DFT results

HSE06 at r²SCAN's lattice predicts that C on O's site next to interstitial H in monoclinic HfO2 (P21/c) (charge +1, at a 3-fold site of O, C1 symmetry) has a d(H–C) at the defect of 1.087 Å.
PBEsol at r²SCAN's lattice predicts that a carbon antisite on the silicon site complexed with the hydrogen interstitial in 4H-silicon carbide (4H structure, net charge 0, Cs-symmetric geometry) has a minimum H-C bond distance at the defect site of 1.118 Å and a mean separation of the defect's carbon atom from 3 neighbouring carbon atoms of 1.561 Å.